Calculated properties

compound	space group	theory	theoretical E_gap [eV]
Hg₄Zn₄S₇Se	P3m1	HSE06@PBE	1.01